Computed values

| formula | symmetry | theory | result |
|---|---|---|---|
| Ni$_5$Pd$_3$ | P4/mmm, no. 123 | DFT (r2SCAN) | cell volume per atom 12 Å3/atom |
| Ca2PaP3 | C2/m | DFT (r2SCAN) | shear modulus 44 GPa; tensile modulus 109 GPa |